Computed values

[SevenNet-l3i5+D3(BJ) (machine-learned potential)] BiSbSeTe₂ (No. 160), 2D slab, N = 2 layers: cleaving energy = 0.42 J m⁻²